Calculated properties

MgCd6SeTe6 in R3m, #160
functional: GGA-PBEsol
elastic Debye temperature: 166.4 K

RbLiCdS2 in P3m1, #156
functional: GGA-PBEsol
elastic Debye temperature: 267.1 K

MgTiGa2 in P4/mmm, #123
functional: GGA-PBEsol
elastic Debye temperature: 454.4 K

Zr2MoSi6 in C222, #21
functional: GGA-PBEsol
elastic Debye temperature: 628.8 K

Sc2In2AlN5 in R3m, #160
functional: GGA-PBEsol
elastic Debye temperature: 644.3 K

Hf2Ti2CN3 in Cmmm, #65
functional: GGA-PBEsol
elastic Debye temperature: 653.4 K

BaSr3Te4 in P4/mmm, #123
functional: rev-vdW-DF2
elastic Debye temperature: 209.8 K

LaAgPt2Al2 in Cccm, #66
functional: GGA-PBEsol
elastic Debye temperature: 300.6 K